First-principles data

Hf2InC (hafnium indium carbide) [R-3m] | PBEsol | resistivity–mean free path product in the basal plane: 14.69 10⁻¹⁶ Ω m² | c-axis resistivity–mean free path product: 65.76 10⁻¹⁶ Ω m²
AuAg2Sn [I-4m2] | LDA | resistivity–mean free path product in the basal plane: 14.57 10⁻¹⁶ Ω m² | c-axis resistivity–mean free path product: 18.13 10⁻¹⁶ Ω m²
HfZr2 [P6/mmm] | LDA | resistivity–mean free path product in the basal plane: 13.32 10⁻¹⁶ Ω m² | c-axis resistivity–mean free path product: 13.00 10⁻¹⁶ Ω m²
Ru2Ni [P-3m1] | r²SCAN | resistivity–mean free path product in the basal plane: 3.922 10⁻¹⁶ Ω m² | c-axis resistivity–mean free path product: 5.664 10⁻¹⁶ Ω m²
fluorite-type PtGa2 [Fm-3m], +2% uniaxial strain along [001], other dimensions held | r²SCAN | resistivity–mean free path product in the basal plane: 8.408 10⁻¹⁶ Ω m² | c-axis resistivity–mean free path product: 7.827 10⁻¹⁶ Ω m² | strain energy per atom: 3.166 meV/atom | stress along the uniaxial loading direction (positive for tension): 2.903 GPa
VPdGa2 [P4/mmm] | r²SCAN | resistivity–mean free path product in the basal plane: 14.40 10⁻¹⁶ Ω m² | c-axis resistivity–mean free path product: 9.021 10⁻¹⁶ Ω m²
RhLi2Ga [P4/mmm] | PBEsol | resistivity–mean free path product in the basal plane: 10.33 10⁻¹⁶ Ω m² | c-axis resistivity–mean free path product: 13.39 10⁻¹⁶ Ω m²
body-centered cubic columbium, uniaxially strained by +1.5% along [001], zero transverse strain | vdW-DF2 | resistivity–mean free path product in the basal plane: 4.146 10⁻¹⁶ Ω m² | c-axis resistivity–mean free path product: 4.210 10⁻¹⁶ Ω m² | strain energy per atom: 2.514 meV/atom | stress along the uniaxial loading direction (positive for tension): 3.128 GPa
L10 VPt | PBEsol | resistivity–mean free path product in the basal plane: 7.761 10⁻¹⁶ Ω m² | c-axis resistivity–mean free path product: 9.945 10⁻¹⁶ Ω m²
PdCd [P4/mmm] | r²SCAN+D3(BJ)-ATM | resistivity–mean free path product in the basal plane: 14.50 10⁻¹⁶ Ω m² | c-axis resistivity–mean free path product: 8.348 10⁻¹⁶ Ω m²
HfZrZnAg [P4mm], on the lattice of HfZrAuAg | r²SCAN | resistivity–mean free path product in the basal plane: 15.70 10⁻¹⁶ Ω m² | c-axis resistivity–mean free path product: 57.79 10⁻¹⁶ Ω m²
Mg2ScSn [P4/mmm] | r²SCAN | resistivity–mean free path product in the basal plane: 16.41 10⁻¹⁶ Ω m² | c-axis resistivity–mean free path product: 17.87 10⁻¹⁶ Ω m²
Ba2NiGe [R3m] | r²SCAN | resistivity–mean free path product in the basal plane: 32.29 10⁻¹⁶ Ω m² | c-axis resistivity–mean free path product: 67.13 10⁻¹⁶ Ω m²
Pt (platinum) [Fm-3m], +2% strain applied along the [111] axis | WC | resistivity–mean free path product in the basal plane: 3.402 10⁻¹⁶ Ω m² | c-axis resistivity–mean free path product: 3.789 10⁻¹⁶ Ω m²
LaZnGa2 [P4/mmm] | r²SCAN | resistivity–mean free path product in the basal plane: 15.65 10⁻¹⁶ Ω m² | c-axis resistivity–mean free path product: 15.19 10⁻¹⁶ Ω m²
HfAuZn4 [P6/mmm] | PBEsol | resistivity–mean free path product in the basal plane: 13.63 10⁻¹⁶ Ω m² | c-axis resistivity–mean free path product: 8.603 10⁻¹⁶ Ω m² | Poisson's ratio from the Hill-averaged bulk and shear moduli: 0.325 | speed of sound (longitudinal, polycrystalline): 4.095 km/s | isotropic aggregate VS: 2.084 km/s | Debye temperature from elastic constants: 279.2 K
Nb3W2Al [P4/mmm] | PBEsol | resistivity–mean free path product in the basal plane: 14.00 10⁻¹⁶ Ω m² | c-axis resistivity–mean free path product: 14.18 10⁻¹⁶ Ω m² | Poisson's ratio from the Hill-averaged bulk and shear moduli: 0.319 | speed of sound (longitudinal, polycrystalline): 5.331 km/s | isotropic aggregate VS: 2.748 km/s | Debye temperature from elastic constants: 359.8 K
Ba2SrNa [P4mm] | PBEsol | resistivity–mean free path product in the basal plane: 24.24 10⁻¹⁶ Ω m² | c-axis resistivity–mean free path product: 50.34 10⁻¹⁶ Ω m² | Poisson's ratio from the Hill-averaged bulk and shear moduli: 0.276 | speed of sound (longitudinal, polycrystalline): 2.299 km/s | isotropic aggregate VS: 1.279 km/s | Debye temperature from elastic constants: 113.2 K
VTaNb [I4mm] | r²SCAN | resistivity–mean free path product in the basal plane: 4.277 10⁻¹⁶ Ω m² | c-axis resistivity–mean free path product: 6.825 10⁻¹⁶ Ω m²
Ti2GaN [R3m], at the lattice parameters of Ti2AlN | PBEsol | resistivity–mean free path product in the basal plane: 14.20 10⁻¹⁶ Ω m² | c-axis resistivity–mean free path product: 21.67 10⁻¹⁶ Ω m²
La3Zn2Ga [P4/mmm] | PBEsol | resistivity–mean free path product in the basal plane: 11.82 10⁻¹⁶ Ω m² | c-axis resistivity–mean free path product: 14.47 10⁻¹⁶ Ω m² | Poisson's ratio from the Hill-averaged bulk and shear moduli: 0.291 | speed of sound (longitudinal, polycrystalline): 3.607 km/s | isotropic aggregate VS: 1.959 km/s | Debye temperature from elastic constants: 221.9 K
ZrNi2Cu3 [P6/mmm], at the lattice parameters of ZrNi2Zn3 | PBEsol | resistivity–mean free path product in the basal plane: 19.53 10⁻¹⁶ Ω m² | c-axis resistivity–mean free path product: 8.510 10⁻¹⁶ Ω m²
W2IrCu [I4/mmm] | r²SCAN | resistivity–mean free path product in the basal plane: 6.558 10⁻¹⁶ Ω m² | c-axis resistivity–mean free path product: 14.07 10⁻¹⁶ Ω m²
ScZrZn2 [P4/mmm] | r²SCAN | resistivity–mean free path product in the basal plane: 12.39 10⁻¹⁶ Ω m² | c-axis resistivity–mean free path product: 20.21 10⁻¹⁶ Ω m²
V2Sn [I4/mmm] | r²SCAN+D3(BJ) | resistivity–mean free path product in the basal plane: 12.80 10⁻¹⁶ Ω m² | c-axis resistivity–mean free path product: 12.62 10⁻¹⁶ Ω m²
HfZrGe2 [R-3m], at the lattice parameters of HfTiGe2 | PBEsol | resistivity–mean free path product in the basal plane: 37.28 10⁻¹⁶ Ω m² | c-axis resistivity–mean free path product: 26.87 10⁻¹⁶ Ω m²
ZnY2 [P4/mmm] | PBEsol | resistivity–mean free path product in the basal plane: 15.32 10⁻¹⁶ Ω m² | c-axis resistivity–mean free path product: 22.23 10⁻¹⁶ Ω m² | Poisson's ratio from the Hill-averaged bulk and shear moduli: 0.267 | speed of sound (longitudinal, polycrystalline): 4.145 km/s | isotropic aggregate VS: 2.337 km/s | Debye temperature from elastic constants: 264.9 K
BaCa2Y [P4/mmm] | r²SCAN | resistivity–mean free path product in the basal plane: 24.33 10⁻¹⁶ Ω m² | c-axis resistivity–mean free path product: 39.69 10⁻¹⁶ Ω m²
MoNi2Al3 [P4/mmm] | PBEsol | resistivity–mean free path product in the basal plane: 12.43 10⁻¹⁶ Ω m² | c-axis resistivity–mean free path product: 14.74 10⁻¹⁶ Ω m² | Poisson's ratio from the Hill-averaged bulk and shear moduli: 0.318 | speed of sound (longitudinal, polycrystalline): 6.615 km/s | isotropic aggregate VS: 3.420 km/s | Debye temperature from elastic constants: 487.4 K
BaCuInSn [R3m], at the lattice parameters of BaPdInSn | PBEsol | resistivity–mean free path product in the basal plane: 22.75 10⁻¹⁶ Ω m² | c-axis resistivity–mean free path product: 49.24 10⁻¹⁶ Ω m²
Na (elemental sodium) [Im-3m], -2.25% biaxial strain parallel to (111) | vdW-DF3-opt1 | resistivity–mean free path product in the basal plane: 13.50 10⁻¹⁶ Ω m² | c-axis resistivity–mean free path product: 13.53 10⁻¹⁶ Ω m² | average of the two in-plane principal stresses (tension taken as positive): -0.399 GPa
CaY2Te3 [P-3m1] | PBEsol | resistivity–mean free path product in the basal plane: 20.44 10⁻¹⁶ Ω m² | c-axis resistivity–mean free path product: 76.97 10⁻¹⁶ Ω m² | Poisson's ratio from the Hill-averaged bulk and shear moduli: 0.312 | speed of sound (longitudinal, polycrystalline): 3.924 km/s | isotropic aggregate VS: 2.050 km/s | Debye temperature from elastic constants: 222.4 K